First-principles data

indium sulphide (space group Cm, monoclinic) by r2SCAN and r2SCAN+rVV10 (remark: signs depend on the cell's orientation) → Pockels tensor component r62 19.2 pm/V, Pockels tensor component r11 6.44 pm/V, Pockels tensor component r21 5.42 pm/V, Pockels tensor component r31 3.34 pm/V, Pockels tensor component r53 1.52 pm/V, Pockels tensor component r23 -1.23 pm/V
As1 Ca1 Mg2 P1 (space group P3m1, trigonal) by r2SCAN (remark: signs depend on the cell's orientation) → Pockels tensor component r33 0.74 pm/V, Pockels tensor component r51 0.12 pm/V, Pockels tensor component r22 -0.12 pm/V, Pockels tensor component r13 0.04 pm/V
BaAgB3S6 (space group Cc) by r2SCAN (remark: signs depend on the cell's orientation) → Pockels tensor component r33 -3.72 pm/V, Pockels tensor component r11 2.23 pm/V, Pockels tensor component r62 -1.35 pm/V, Pockels tensor component r21 -1.11 pm/V, Pockels tensor component r51 0.91 pm/V, Pockels tensor component r23 0.69 pm/V
S1 Se1 Zn2 (space group P3m1, trigonal) by r2SCAN (remark: signs depend on the cell's orientation) → Pockels tensor component r33 2.23 pm/V, Pockels tensor component r13 -1.01 pm/V, Pockels tensor component r51 -0.97 pm/V, Pockels tensor component r22 0.09 pm/V
Be2 F7 Li1 Na2 (space group P-421m, tetragonal) by r2SCAN (remark: signs depend on the cell's orientation) → Pockels tensor component r41 0.21 pm/V, Pockels tensor component r63 -0.07 pm/V
AlTa(PO4)2(SO4) (space group Cc) by r2SCAN (remark: signs depend on the cell's orientation) → Pockels tensor component r62 0.75 pm/V, Pockels tensor component r51 -0.33 pm/V, Pockels tensor component r53 -0.19 pm/V, Pockels tensor component r31 -0.04 pm/V
ZnInGaSe4 (space group I-4) by r2SCAN and r2SCAN+rVV10 (remark: signs depend on the cell's orientation) → Pockels tensor component r63 -4.02 pm/V, Pockels tensor component r41 -3.26 pm/V, Pockels tensor component r51 0.55 pm/V, Pockels tensor component r13 0.41 pm/V
Ag2 Cd1 S3 Se1 Si1 (space group Cm, monoclinic) by r2SCAN (remark: signs depend on the cell's orientation) → Pockels tensor component r53 -0.37 pm/V, Pockels tensor component r62 -0.26 pm/V, Pockels tensor component r21 0.23 pm/V, Pockels tensor component r33 0.02 pm/V